DFT results

1. cubic Mn3Cr5 [Im-3m, cubic]: DFT (r2SCAN) density of states within about 0.2 eV of the Fermi level 1.304 states/eV per atom
2. ZnTe [P6422], -1.2% biaxial strain in the (11-20) plane: GW (G₀W₀@r2SCAN) calculated band gap 1.40 eV [lab value: unstrained ZnTe (F-43m): band gap 2.2 eV (approximate)]
3. rhombohedral Y2Hf2Co3 [R-3m, rhombohedral]: DFT (r2SCAN) calculated band gap 0.00 eV
4. monoclinic In2Ga2BAs5 [C2, monoclinic]: PET-OMAD-S+D3(BJ) (machine-learned potential) longitudinal speed of sound in a polycrystal 4.558 km/s, transverse speed of sound in a polycrystal 2.452 km/s, elastic Debye temperature 290.7 K
5. trigonal ZrPt3S4Se4 [P3m1, trigonal], at 1 GPa: r2SCAN+D3(BJ) volume 20.3 Å³ per atom
6. Si3Cr2C2N3 [R3m], at 16 GPa: DFT (PBEsol) volume 7.6 Å³ per atom
7. monoclinic AgZnGaS3 [Cm, monoclinic], +1% isotropic strain within the (001) plane: DFT (PBEsol) energy relative to the unstrained cell 1.000 meV/atom, mean in-plane stress, positive in tension 0.939 GPa
8. tetragonal Ba2Ag2Pd2Sb3 [I-4m2, tetragonal]: vdW-DF2 energy of formation -0.62 eV per atom
9. triclinic C12H24N2Se2 [P-1, triclinic]: r2SCAN+D3(BJ)-ATM+SOC volume 9.2 Å³ per atom
10. trigonal Cd2NiO3 [P-3m1, trigonal]: DFT (r2SCAN) net moment 0.33 μB per atom
11. tetragonal Pu2Pt2Ga [P4/mbm, tetragonal]: DFT (PBEsol) (remark: not the ground state) density 15.37 g/cm³, mean distance to the nearest neighbour 2.784 Å, lattice constant a 7.285 Å, lattice constant c 3.860 Å, mean distance from the Ga site to its 4 nearest neighbours 2.837 Å
12. Ni2CuAl4 [R-3m]: DFT (PBEsol) (remark: without LO-TO splitting) top optical phonon 332 cm⁻¹
13. cubic Hf4Ag3AuCu16 [P-43m, cubic], at 4.5 GPa: TM density of states within about 0.4 eV of the Fermi level 0.437 states/eV per atom
14. orthorhombic MoAu2 [Immm, orthorhombic]: EAM (force field) shear modulus (Hill average) 27.60 GPa, Young's modulus (Hill average) 78.10 GPa, Poisson's ratio (Hill average) 0.415, longitudinal speed of sound in a polycrystal 3.477 km/s, transverse speed of sound in a polycrystal 1.326 km/s, elastic Debye temperature 173.2 K
15. rhombohedral In3Ga4P3Sb4 [R3m, rhombohedral], ε_[0001] = +0.75%, uniaxial: BEEF-vdW calculated band gap 0.00 eV
16. Zn6CTeCl6 [P4/mmm]: DFT (PBEsol) energy of formation -0.38 eV per atom